Relaxed structures from a DFT study of these cases:
- a Se vacancy with added H near the interface of amorphous HfO2 on monolayer WSe2
- a Se vacancy near the interface of amorphous HfO2 on monolayer WSe2

They can include metastable forms and reference structures, such as a clean host or a free molecule. Learned potentials proposed many of the starting structures, and made any amorphous part.

A periodic cell (H9Hf50O104Se31W16, charge -3), relaxed in r2SCAN+rVV10:
210
Lattice="13.1978 0 0 0 11.4296 0 0 0 20.1295" pbc="T T T"
Se 5.227 0.655 1.387
Se 6.93 3.54 1.433
Se 10.26 3.504 1.539
Se 5.186 6.352 1.549
Se 8.564 6.389 1.53
Se 6.959 9.207 1.453
Se 1.841 0.634 1.564
Se 8.532 0.641 1.556
Se 11.836 0.646 1.633
Se 3.571 3.399 1.601
Se 0.284 3.515 1.587
Se 1.942 6.355 1.618
Se 11.876 6.367 1.597
Se 0.293 9.219 1.616
Se 10.226 9.243 1.596
Se 3.548 9.284 1.603
W 5.419 2.474 3.116
W 6.753 11.036 3.105
W 8.539 2.635 3.152
W 3.579 5.339 3.222
W 6.894 5.387 3.155
W 10.21 5.401 3.213
W 5.313 8.33 3.151
W 8.531 8.302 3.208
W 3.584 11.292 3.163
W 1.864 2.482 3.259
W 11.844 2.57 3.271
W 0.292 5.4 3.278
W 1.952 8.271 3.268
W 11.846 8.26 3.274
W 0.287 11.114 3.3
W 10.164 11.134 3.259
H 5.179 0.663 3.981
Se 8.361 0.678 4.799
Se 3.677 3.342 4.815
Se 6.923 3.481 4.847
Se 5.249 6.385 4.785
Se 8.517 6.362 4.836
Se 3.676 9.335 4.835
Se 11.801 0.659 4.943
Se 10.156 3.512 4.886
Se 1.977 6.341 4.914
Se 11.819 6.35 4.931
Se 0.309 9.196 4.949
Se 10.162 9.23 4.919
Se 6.858 9.27 4.904
Se 1.997 0.63 4.957
Se 0.283 3.507 4.955
H 3.049 5.909 6.949
H 5.935 6.663 6.991
O 5.493 3.455 7.308
H 8.524 7.131 7.263
H 0.433 0.343 7.46
O 3.576 6.115 7.74
O 0.176 10.879 7.739
O 1.022 2.082 7.774
O 11.013 2.555 7.82
O 6.196 6.349 7.876
O 8.468 7.741 8.017
Hf 6.038 1.77 8.132
O 2.875 9.396 8.219
O 4.109 0.973 8.283
O 8.032 1.395 8.508
Hf 12.759 3.147 8.592
O 13.158 5.035 8.552
O 1.093 7.683 8.56
Hf 5.048 4.754 8.714
O 11.994 8.659 8.935
O 6.1 11.161 8.972
Hf 2.47 1.898 9.078
O 10.749 6.394 9.072
Hf 3.034 7.532 9.126
Hf 0.719 9.671 9.11
O 3.251 3.796 9.156
Hf 9.995 2.052 9.348
Hf 10.076 8.258 9.323
Hf 4.139 10.494 9.295
O 5.069 8.543 9.366
Hf 6.89 7.502 9.471
O 8.826 3.77 9.638
Hf 12.804 6.697 9.584
O 5.877 2.926 9.743
O 9.93 11.255 9.709
O 2.168 11.406 9.805
O 8.185 9.214 9.887
Hf 7.868 11.245 9.909
O 11.889 1.344 10.161
O 0.925 2.941 10.222
O 6.53 5.531 10.173
O 4.101 6.044 10.241
O 11.344 3.631 10.344
Hf 9.986 5.191 10.643
O 1.674 6.249 10.622
O 2.304 9.044 10.642
O 8.865 7.035 10.758
O 13.121 10.576 10.928
Hf 2.436 4.38 10.99
O 8.416 1.453 11.133
O 3.243 2.098 11.129
Hf 7.373 3.317 11.051
O 13.17 8.029 11.22
O 10.555 9.005 11.238
Hf 11.242 11.144 11.283
O 11.645 6.057 11.436
O 4.322 10.768 11.37
O 6.45 7.854 11.601
O 7.096 10.51 11.709
Hf 12.716 2.664 11.771
Hf 1.766 10.98 11.847
Hf 5.289 6.077 11.907
Hf 8.504 8.763 12.089
O 8.935 4.326 12.166
Hf 1.774 7.746 12.157
O 6.326 1.929 12.355
O 0.95 4.224 12.381
O 3.841 4.655 12.389
Hf 4.422 1.294 12.462
O 6.43 4.477 12.504
O 3.878 7.806 12.476
O 0.789 1.225 12.649
O 11.255 1.312 12.589
Hf 5.336 9.378 12.621
Hf 11.755 7.659 12.685
O 9.394 10.655 12.909
Hf 7.672 0.52 13.171
O 1.421 9.485 13.175
O 11.836 3.72 13.313
O 2.987 0.16 13.384
O 9.794 8.057 13.535
O 0.481 7.083 13.606
O 5.629 11.289 13.649
O 7.216 8.944 13.733
O 8.62 2.24 13.836
O 11.99 9.481 13.761
O 3.699 2.475 14.012
Hf 7.878 4.214 13.971
Hf 0.086 5.04 14.122
O 8.013 6.218 14.138
O 5.273 6.296 14.077
Hf 10.604 2.4 14.207
O 11.479 6.193 14.176
Hf 1.878 1.508 14.487
Hf 4.267 4.361 14.45
O 2.676 5.617 14.545
O 4.866 8.997 14.632
O 0.688 3.092 14.817
Hf 10.284 9.976 14.802
O 10.616 0.562 15.066
O 6.228 3.847 15.06
Hf 6.676 7.554 15.13
Hf 0.385 9.322 15.149
O 7.692 0.032 15.156
O 9.64 4.261 15.153
Hf 9.788 6.481 15.193
Hf 3.549 7.3 15.242
O 1.185 11.245 15.454
Hf 5.621 10.749 15.615
O 2.229 8.681 15.761
O 10.184 8.308 16.01
O 11.496 2.609 16.089
O 13.185 5.131 16.125
O 11.966 10.136 16.229
O 5.218 7.112 16.424
O 2.273 2.083 16.489
O 4.2 3.995 16.544
O 7.966 6.833 16.486
O 13.164 7.82 16.615
O 6.681 9.373 16.631
O 6.041 1.14 16.721
O 3.989 11.098 16.811
O 8.097 2.877 16.87
Hf 0.238 3.196 16.9
O 9.566 10.666 16.912
Hf 11.414 0.574 17.041
Hf 8.228 0.791 17.043
O 2.972 6.536 17.027
Hf 6.16 3.377 17.076
O 10.233 5.83 17.112
Hf 10.096 3.731 17.259
Hf 1.93 0.123 17.419
O 0.062 1.169 17.597
Hf 12.414 6.148 17.82
Hf 1.73 7.957 17.811
O 9.946 1.662 17.907
Hf 10.619 9.004 17.886
O 6.443 5.118 18.037
Hf 3.179 3.119 18.129
O 11.907 4.109 18.132
Hf 4.716 6.426 18.235
O 1.401 9.896 18.239
O 1.381 3.757 18.381
Hf 8.118 6.405 18.382
Hf 5.032 0.519 18.521
O 7.284 0.024 18.617
O 8.81 8.392 18.631
O 5.191 2.603 18.669
Hf 6.972 9.406 18.665
O 3.072 1.128 18.799
O 0.812 6.582 18.848
O 11.404 7.541 18.815
O 11.398 10.71 18.774
O 8.997 4.564 18.913
O 6.421 7.453 18.909
O 3.6 8.011 18.926
O 3.593 4.958 19.146
O 5.148 10.048 19.101
H 4.058 8.849 19.206
H 2.7 5.284 19.373
H 12.098 10.741 19.44
H 8.543 4.003 19.564

A periodic cell (H9Hf50O104Se31W16, charge -1), relaxed in r2SCAN+rVV10:
210
Lattice="13.1978 0 0 0 11.4296 0 0 0 20.1295" pbc="T T T"
Se 5.289 0.607 1.408
Se 8.673 0.611 1.474
Se 6.888 3.425 1.53
Se 10.272 3.464 1.548
Se 8.597 6.334 1.53
Se 6.984 9.18 1.5
Se 1.935 0.6 1.567
Se 11.913 0.607 1.607
Se 3.598 3.445 1.561
Se 0.316 3.481 1.577
Se 1.988 6.335 1.617
Se 5.243 6.322 1.558
Se 11.913 6.324 1.595
Se 0.351 9.183 1.613
Se 10.283 9.186 1.577
Se 3.598 9.268 1.611
W 6.976 11.132 3.079
W 5.138 2.372 3.173
W 1.957 2.505 3.241
W 8.605 2.472 3.162
W 3.626 5.331 3.241
W 6.934 5.362 3.168
W 10.236 5.367 3.216
W 8.6 8.244 3.204
W 5.307 8.286 3.172
W 10.236 11.092 3.239
W 3.656 11.287 3.184
W 11.879 2.52 3.256
W 0.333 5.368 3.268
W 2.001 8.248 3.271
W 11.899 8.224 3.265
W 0.354 11.088 3.29
H 5.696 0.504 4.088
Se 6.879 3.367 4.761
Se 5.302 6.353 4.812
Se 3.707 9.326 4.848
Se 6.926 9.276 4.821
Se 2.047 0.645 4.948
Se 8.522 0.618 4.86
Se 11.872 0.617 4.93
Se 3.624 3.373 4.916
Se 0.319 3.469 4.927
Se 10.186 3.462 4.878
Se 2 6.318 4.916
Se 8.559 6.315 4.853
Se 11.863 6.311 4.925
Se 0.353 9.174 4.949
Se 10.224 9.183 4.909
H 5.859 6.697 7.028
H 2.918 5.836 7.061
O 5.472 3.471 7.298
H 8.505 7.095 7.295
H 0.395 0.389 7.513
O 3.555 6.136 7.727
O 0.154 10.898 7.718
O 0.977 2.115 7.781
O 11.011 2.53 7.843
O 6.158 6.356 7.887
O 8.429 7.755 8
Hf 6 1.79 8.157
O 2.848 9.417 8.205
O 4.067 0.998 8.275
O 8.001 1.398 8.496
O 13.13 5.074 8.516
Hf 12.727 3.196 8.626
O 1.065 7.707 8.56
Hf 5.012 4.763 8.729
O 11.964 8.677 8.925
O 6.064 11.177 8.959
Hf 2.431 1.92 9.085
O 10.713 6.42 9.05
Hf 3.009 7.558 9.133
Hf 0.681 9.693 9.112
O 3.202 3.823 9.156
Hf 10.039 8.286 9.313
Hf 4.108 10.513 9.288
Hf 9.967 2.045 9.372
O 5.035 8.561 9.354
Hf 6.858 7.509 9.478
O 8.8 3.77 9.625
Hf 12.766 6.726 9.577
O 5.829 2.945 9.749
O 9.902 11.236 9.73
O 2.128 11.425 9.796
O 8.139 9.22 9.867
Hf 7.841 11.248 9.901
O 0.874 2.948 10.245
O 6.504 5.522 10.179
O 4.083 6.071 10.233
O 11.792 1.354 10.284
O 11.326 3.66 10.343
Hf 9.95 5.21 10.616
O 1.647 6.272 10.623
O 2.27 9.066 10.638
O 8.813 7.045 10.732
O 13.086 10.599 10.934
Hf 7.345 3.334 11.047
Hf 2.383 4.396 11.005
O 8.408 1.464 11.122
O 3.204 2.112 11.126
O 13.135 8.047 11.218
O 10.511 8.995 11.228
O 11.599 6.084 11.419
O 4.295 10.785 11.36
Hf 11.194 11.122 11.357
O 6.407 7.862 11.589
O 7.075 10.516 11.698
Hf 12.665 2.669 11.819
Hf 1.733 11.018 11.835
Hf 5.252 6.083 11.904
O 8.893 4.356 12.142
Hf 8.462 8.757 12.078
Hf 1.732 7.768 12.152
O 6.303 1.923 12.313
Hf 4.401 1.306 12.444
O 0.9 4.26 12.395
O 3.789 4.684 12.392
O 6.374 4.467 12.514
O 3.835 7.822 12.465
Hf 5.29 9.384 12.61
O 0.78 1.261 12.663
O 11.274 1.26 12.742
Hf 11.709 7.674 12.677
O 9.38 10.675 12.888
Hf 7.652 0.531 13.145
O 1.378 9.524 13.174
O 2.967 0.176 13.375
O 11.806 3.725 13.357
O 9.749 8.055 13.512
O 0.449 7.132 13.635
O 5.616 11.307 13.637
O 7.158 8.945 13.715
O 11.914 9.548 13.682
O 8.568 2.263 13.808
O 3.694 2.49 14.001
Hf 7.857 4.237 13.952
Hf 0.059 5.067 14.149
O 7.991 6.237 14.105
O 5.236 6.313 14.069
O 11.457 6.207 14.17
Hf 10.547 2.417 14.257
Hf 4.269 4.374 14.446
Hf 1.88 1.536 14.48
O 2.663 5.617 14.582
O 4.803 9.009 14.632
O 0.704 3.14 14.847
Hf 10.228 10.044 14.801
O 6.231 3.879 15.07
O 9.618 4.27 15.149
Hf 6.648 7.546 15.105
Hf 0.339 9.399 15.075
O 7.721 11.358 15.125
Hf 9.762 6.497 15.172
O 10.261 0.658 15.282
Hf 3.5 7.305 15.264
O 1.212 11.249 15.45
Hf 5.635 10.735 15.579
O 2.077 8.617 15.788
O 10.166 8.351 15.949
O 11.511 2.607 16.108
O 11.934 10.297 16.057
O 13.163 5.191 16.168
O 5.193 7.109 16.414
O 2.29 2.084 16.489
O 4.217 3.994 16.537
O 7.954 6.828 16.451
O 6.695 9.339 16.589
O 6.074 1.133 16.653
O 12.909 8.006 16.82
O 4.009 11.079 16.807
O 8.13 2.864 16.862
Hf 0.247 3.22 16.91
Hf 8.305 0.78 16.957
Hf 11.407 0.583 17.138
Hf 6.194 3.392 17.071
O 10.216 5.84 17.107
O 2.949 6.582 17.072
O 9.614 10.609 17.139
Hf 10.097 3.73 17.272
Hf 1.954 0.144 17.415
O 0.088 1.19 17.606
Hf 1.69 8.007 17.843
Hf 10.807 8.914 17.806
Hf 12.383 6.125 17.918
O 9.966 1.686 17.991
O 6.449 5.131 18.041
Hf 3.212 3.119 18.103
O 11.904 4.099 18.175
Hf 4.737 6.471 18.236
Hf 8.168 6.423 18.342
O 1.392 9.951 18.317
Hf 5.084 0.501 18.448
O 1.415 3.771 18.384
O 7.313 0.046 18.549
O 8.879 8.363 18.591
Hf 7.086 9.42 18.565
O 5.224 2.586 18.652
O 11.706 10.567 18.722
O 3.115 1.127 18.794
O 9.001 4.562 18.926
O 0.816 6.611 18.886
O 11.299 7.426 18.941
O 6.462 7.484 18.899
O 3.604 8.074 18.923
H 12.631 10.459 19.004
O 3.618 4.975 19.139
O 5.25 10.058 19.104
H 4.104 8.905 19.159
H 2.701 5.296 19.26
H 8.499 3.987 19.522

A periodic cell (H9Hf50O104Se31W16, charge -2, net moment 1 μB), relaxed in r2SCAN+rVV10:
210
Lattice="13.1978 0 0 0 11.4296 0 0 0 20.1295" pbc="T T T"
Se 5.304 0.637 1.359
Se 8.674 0.634 1.446
Se 3.631 3.458 1.546
Se 6.912 3.469 1.483
Se 10.295 3.488 1.529
Se 5.251 6.35 1.531
Se 8.613 6.365 1.502
Se 6.993 9.222 1.476
Se 1.976 0.619 1.562
Se 11.942 0.642 1.579
Se 0.348 3.502 1.563
Se 11.932 6.348 1.569
Se 2.001 6.361 1.599
Se 0.363 9.208 1.59
Se 10.298 9.214 1.551
Se 3.603 9.283 1.577
W 6.946 11.181 3.036
W 5.238 2.393 3.123
W 8.6 2.517 3.131
W 6.944 5.393 3.139
W 5.304 8.313 3.143
W 1.995 2.524 3.224
W 11.905 2.544 3.236
W 0.352 5.392 3.248
W 3.648 5.362 3.218
W 10.253 5.395 3.19
W 11.911 8.249 3.241
W 8.612 8.276 3.172
W 10.258 11.124 3.2
W 3.735 11.263 3.153
W 2.014 8.278 3.254
W 0.368 11.107 3.267
Se 8.516 0.641 4.804
Se 6.902 3.411 4.751
Se 10.197 3.486 4.848
Se 8.57 6.349 4.822
Se 5.318 6.384 4.791
Se 3.734 9.341 4.841
Se 6.925 9.335 4.78
Se 2.1 0.646 4.904
Se 11.886 0.641 4.908
Se 3.694 3.383 4.869
Se 0.352 3.488 4.909
Se 2.019 6.342 4.895
Se 11.877 6.336 4.903
Se 0.362 9.2 4.929
Se 10.231 9.219 4.877
H 6.119 0.868 6.262
H 2.932 5.802 7.046
H 5.877 6.642 7.032
O 5.471 3.431 7.287
H 8.516 7.084 7.302
H 0.414 0.349 7.511
O 3.569 6.111 7.707
O 0.168 10.857 7.706
O 0.976 2.071 7.766
O 10.989 2.535 7.814
O 6.186 6.312 7.89
Hf 6.004 1.631 7.964
O 8.442 7.749 8.002
O 2.847 9.378 8.194
O 4.048 0.944 8.29
O 8.014 1.367 8.509
O 13.118 5.027 8.509
O 1.07 7.669 8.545
Hf 12.72 3.14 8.614
Hf 5.056 4.678 8.728
O 11.972 8.647 8.919
O 10.715 6.394 9.049
O 6.051 11.144 9.016
Hf 2.439 1.896 9.072
O 3.197 3.797 9.124
Hf 3.022 7.507 9.11
Hf 0.695 9.654 9.104
Hf 9.948 2.036 9.342
Hf 10.049 8.26 9.325
Hf 4.092 10.486 9.287
O 5.029 8.514 9.351
Hf 6.861 7.502 9.472
O 8.805 3.76 9.623
Hf 12.774 6.686 9.566
O 9.909 11.236 9.712
O 5.833 3.003 9.757
O 2.123 11.397 9.8
O 8.159 9.212 9.878
Hf 7.837 11.246 9.902
O 11.843 1.347 10.188
O 0.889 2.938 10.225
O 6.534 5.568 10.198
O 4.073 6.012 10.236
O 11.326 3.64 10.343
Hf 9.949 5.186 10.624
O 1.646 6.243 10.604
O 2.286 9.039 10.625
O 8.851 7.045 10.755
O 13.092 10.572 10.922
Hf 7.311 3.305 11.014
Hf 2.419 4.377 10.976
O 8.4 1.445 11.132
O 3.205 2.104 11.119
O 13.15 8.026 11.202
O 10.538 8.998 11.234
Hf 11.211 11.136 11.296
O 11.616 6.063 11.415
O 4.29 10.763 11.366
O 6.423 7.866 11.598
O 7.079 10.504 11.71
Hf 12.684 2.668 11.778
Hf 1.736 10.984 11.834
Hf 5.269 6.075 11.885
Hf 1.753 7.74 12.135
Hf 8.481 8.764 12.078
O 8.909 4.342 12.15
O 6.308 1.919 12.345
Hf 4.404 1.293 12.431
O 0.925 4.235 12.376
O 3.809 4.66 12.385
O 6.383 4.462 12.509
O 3.85 7.803 12.469
O 0.772 1.231 12.648
O 11.254 1.293 12.636
Hf 5.309 9.38 12.603
Hf 11.731 7.658 12.662
O 9.389 10.658 12.893
Hf 7.661 0.523 13.149
O 1.401 9.485 13.165
O 11.817 3.721 13.326
O 2.97 0.162 13.368
O 9.775 8.06 13.529
O 0.466 7.099 13.611
O 5.616 11.294 13.634
O 7.197 8.95 13.73
O 11.962 9.501 13.72
O 8.597 2.244 13.831
Hf 7.867 4.216 13.93
O 3.693 2.47 13.996
Hf 0.071 5.043 14.114
O 8.003 6.221 14.112
O 5.258 6.3 14.066
Hf 10.576 2.398 14.215
O 11.465 6.195 14.163
Hf 4.276 4.358 14.418
Hf 1.871 1.513 14.461
O 2.677 5.606 14.554
O 4.842 8.998 14.62
O 0.687 3.106 14.82
Hf 10.271 9.979 14.781
O 10.47 0.582 15.139
O 6.234 3.853 15.059
Hf 6.66 7.541 15.089
Hf 0.37 9.33 15.104
O 7.698 11.423 15.145
O 9.626 4.261 15.153
Hf 9.774 6.477 15.17
Hf 3.531 7.296 15.229
O 1.187 11.238 15.438
Hf 5.626 10.742 15.576
O 2.189 8.668 15.766
O 10.185 8.308 15.986
O 11.496 2.6 16.092
O 13.169 5.146 16.128
O 11.949 10.172 16.16
O 5.206 7.12 16.408
O 2.275 2.075 16.474
O 4.207 3.996 16.527
O 7.954 6.845 16.457
O 6.681 9.361 16.605
O 6.046 1.14 16.683
O 13.102 7.869 16.665
O 3.996 11.084 16.795
O 8.108 2.867 16.882
Hf 0.233 3.2 16.887
Hf 8.248 0.784 17.007
O 2.961 6.55 17.031
O 9.569 10.639 17.023
Hf 11.406 0.567 17.061
Hf 6.17 3.378 17.056
O 10.198 5.834 17.118
Hf 10.093 3.726 17.253
Hf 1.931 0.121 17.392
O 0.069 1.167 17.586
Hf 12.408 6.145 17.835
Hf 1.718 7.976 17.804
Hf 10.668 8.97 17.848
O 9.956 1.659 17.938
O 6.448 5.119 18.03
Hf 3.186 3.111 18.083
O 11.902 4.112 18.138
Hf 4.722 6.435 18.208
Hf 8.142 6.402 18.336
O 1.387 9.917 18.276
O 1.391 3.75 18.372
Hf 5.042 0.508 18.46
O 7.282 0.031 18.588
O 8.833 8.381 18.626
Hf 7.006 9.402 18.588
O 5.192 2.592 18.652
O 3.082 1.121 18.78
O 11.56 10.634 18.752
O 8.992 4.553 18.921
O 0.818 6.589 18.853
O 6.437 7.459 18.899
O 11.37 7.497 18.856
O 3.61 8.027 18.923
O 3.585 4.965 19.125
H 4.098 8.868 19.149
O 5.184 10.049 19.101
H 12.456 10.528 19.108
H 2.669 5.291 19.243
H 8.482 3.973 19.506

A periodic cell (H9Hf50O104Se31W16, charge -2, net moment 1 μB), relaxed in HSE06+D3(BJ):
210
Lattice="13.1978 0 0 0 11.4296 0 0 0 20.1295" pbc="T T T"
Se 5.312 0.656 1.38
Se 8.681 0.658 1.449
Se 3.643 3.481 1.549
Se 6.915 3.488 1.493
Se 10.301 3.506 1.529
Se 5.257 6.367 1.54
Se 8.618 6.381 1.51
Se 6.994 9.236 1.486
Se 1.987 0.636 1.56
Se 11.951 0.66 1.574
Se 0.356 3.522 1.559
Se 2.011 6.379 1.6
Se 11.937 6.367 1.565
Se 0.373 9.227 1.588
Se 10.301 9.232 1.55
Se 3.609 9.302 1.582
W 6.961 11.195 3.029
W 5.243 2.421 3.118
W 8.606 2.541 3.123
W 6.949 5.412 3.133
W 5.306 8.329 3.138
W 3.736 11.279 3.145
W 2.003 2.544 3.205
W 11.914 2.563 3.217
W 0.359 5.412 3.23
W 3.657 5.382 3.21
W 10.26 5.414 3.175
W 2.02 8.296 3.241
W 8.618 8.293 3.159
W 11.918 8.268 3.221
W 0.377 11.126 3.249
W 10.267 11.143 3.182
Se 6.909 3.433 4.735
Se 8.532 0.661 4.779
Se 3.694 3.403 4.843
Se 10.21 3.506 4.821
Se 5.326 6.404 4.774
Se 8.581 6.368 4.797
Se 10.241 9.239 4.845
Se 6.934 9.348 4.756
Se 3.734 9.357 4.818
Se 2.101 0.67 4.874
Se 11.895 0.66 4.874
Se 0.361 3.506 4.874
Se 2.023 6.359 4.868
Se 11.886 6.356 4.869
Se 0.366 9.219 4.897
H 6.156 0.886 6.252
H 2.95 5.831 7.016
H 5.881 6.623 7.034
O 5.453 3.425 7.287
H 8.513 7.088 7.307
H 0.411 0.334 7.517
O 3.564 6.112 7.703
O 0.177 10.843 7.703
O 0.975 2.07 7.773
O 10.983 2.538 7.815
O 6.185 6.305 7.893
Hf 5.996 1.63 7.958
O 8.44 7.745 8.008
O 2.839 9.372 8.209
O 4.043 0.937 8.296
O 8.007 1.359 8.512
O 13.103 5.023 8.509
Hf 12.715 3.139 8.61
O 1.066 7.661 8.557
Hf 5.048 4.673 8.728
O 11.965 8.628 8.926
O 6.046 11.144 9.012
Hf 2.435 1.891 9.078
O 3.192 3.792 9.135
O 10.707 6.383 9.055
Hf 3.02 7.502 9.108
Hf 0.692 9.64 9.103
Hf 9.937 2.033 9.332
Hf 10.042 8.244 9.337
O 5.022 8.51 9.344
Hf 4.09 10.482 9.293
Hf 6.851 7.502 9.476
O 8.799 3.748 9.635
Hf 12.769 6.676 9.571
O 5.846 3.009 9.747
O 9.896 11.241 9.714
O 2.13 11.393 9.82
O 8.158 9.207 9.883
Hf 7.828 11.242 9.902
O 11.831 1.343 10.182
O 0.881 2.931 10.222
O 6.52 5.577 10.206
O 4.069 6.013 10.233
O 11.321 3.632 10.341
Hf 9.946 5.177 10.624
O 1.643 6.227 10.614
O 2.276 9.03 10.634
O 8.854 7.045 10.759
O 13.079 10.565 10.914
Hf 7.306 3.293 11.026
Hf 2.414 4.358 10.988
O 8.385 1.435 11.133
O 3.208 2.116 11.122
O 13.146 8.012 11.209
O 10.532 9.003 11.242
Hf 11.201 11.138 11.285
O 11.604 6.061 11.412
O 4.31 10.753 11.365
O 6.418 7.868 11.595
O 7.09 10.496 11.72
Hf 12.676 2.648 11.772
Hf 1.71 10.957 11.842
Hf 5.263 6.075 11.888
O 8.886 4.345 12.144
Hf 1.75 7.721 12.134
Hf 8.487 8.767 12.087
O 6.299 1.904 12.346
Hf 4.396 1.276 12.425
O 0.917 4.201 12.383
O 3.806 4.67 12.387
O 6.368 4.452 12.522
O 3.85 7.8 12.485
O 0.758 1.21 12.649
O 11.248 1.283 12.624
Hf 5.317 9.374 12.614
Hf 11.735 7.642 12.67
O 9.385 10.647 12.916
Hf 7.655 0.518 13.156
O 1.395 9.457 13.175
O 2.954 0.159 13.35
O 11.796 3.701 13.31
O 9.781 8.062 13.545
O 0.469 7.029 13.574
O 5.608 11.284 13.638
O 7.199 8.94 13.728
O 8.603 2.241 13.822
O 11.985 9.458 13.754
Hf 7.871 4.216 13.932
O 3.688 2.462 13.988
Hf 0.037 5.011 14.103
O 8.01 6.213 14.136
O 5.279 6.303 14.068
Hf 10.575 2.378 14.216
O 11.452 6.183 14.163
Hf 4.303 4.344 14.408
Hf 1.866 1.514 14.453
O 2.732 5.591 14.58
O 4.864 8.992 14.632
O 0.655 3.078 14.822
Hf 10.298 9.956 14.787
O 10.523 0.558 15.115
O 6.251 3.844 15.072
Hf 6.665 7.543 15.096
Hf 0.391 9.33 15.13
O 7.67 0.022 15.155
O 9.618 4.249 15.162
Hf 9.773 6.472 15.188
Hf 3.555 7.288 15.232
O 1.202 11.239 15.441
Hf 5.623 10.749 15.588
O 2.214 8.661 15.763
O 10.201 8.297 16.008
O 11.476 2.592 16.101
O 13.158 5.126 16.115
O 11.961 10.155 16.186
O 5.221 7.112 16.416
O 2.267 2.073 16.468
O 4.221 3.97 16.521
O 7.962 6.871 16.47
O 13.155 7.84 16.637
O 6.668 9.382 16.63
O 6.049 1.138 16.716
O 4.003 11.098 16.81
O 8.103 2.856 16.907
Hf 0.219 3.194 16.891
Hf 8.231 0.778 17.03
O 2.984 6.558 17.041
O 9.564 10.643 16.984
Hf 11.401 0.558 17.052
Hf 6.17 3.375 17.068
O 10.18 5.818 17.128
Hf 10.086 3.716 17.268
Hf 1.929 0.13 17.393
O 0.06 1.162 17.58
Hf 12.419 6.154 17.814
Hf 1.732 7.973 17.803
O 9.948 1.643 17.932
Hf 10.617 8.984 17.873
O 6.449 5.123 18.028
Hf 3.184 3.111 18.073
O 11.9 4.117 18.13
Hf 4.723 6.436 18.217
Hf 8.131 6.4 18.341
O 1.393 9.914 18.251
O 1.391 3.745 18.36
Hf 5.037 0.512 18.479
O 7.282 0.016 18.613
Hf 6.974 9.398 18.615
O 5.184 2.593 18.659
O 8.81 8.387 18.656
O 3.079 1.13 18.779
O 0.815 6.592 18.842
O 11.383 7.513 18.82
O 11.52 10.646 18.764
O 8.981 4.556 18.936
O 6.432 7.449 18.919
O 3.613 8.022 18.942
O 3.586 4.959 19.123
O 5.169 10.057 19.128
H 12.409 10.533 19.121
H 2.675 5.281 19.241
H 4.091 8.86 19.17
H 8.48 3.987 19.53
